{"compound": "ordered Cd0.2Hg0.6Mg0.2Te", "space_group": "R3m, #160", "system": "at 1.5 GPa", "method": "PBE0-1/3", "theoretical direct band gap [eV]": 1.696}